- amorphous SiO2 with 4.1 OH per nm², MoO2Cl2 adsorbed on a full inhibitor layer of CF3COOH (bound by CF3COOH + OH* → C2O2F3* + H2O; 3.4 per nm²), 1.45 nm² cell: rev-vdW-DF2//r²SCAN+rVV10 (remark: not checked against measurements; one patch of a glass that a learned potential made; the slab has a lower form) molecular ΔE_ads (negative for binding) -0.34 eV